Calculations on a germanium dopant on a zirconium site adjacent to a tantalum dopant on a zirconium site (Ge(Zr)–Ta(Zr)) in baddeleyite (ZrO2) (charge 0, spin 1/2, about C1 symmetry, nucleus: Zr with 7 O at 2.05 to 2.28 Å, 3.65 Å from the atom with the most spin) with r²SCAN on HSE06 geometries (remark: not checked against measurements; this charge is never the stable one) yield a CQ(⁹¹Zr) of -20.2 MHz.

Calculations on a platinum dopant on a hafnium site (Pt(Hf)) in ZrHfO4 in Pc, No. 7 (polar orthorhombic phase, Hf and Zr in alternate (001) planes, charge +1, spin 1/2, about C1 symmetry, nucleus: Zr with 7 O at 2.01 to 2.38 Å, 2.38 Å from the atom with the most spin) with PBEsol on HSE06 geometries (remark: not checked against measurements) yield a CQ(⁹¹Zr) of -43.1 MHz.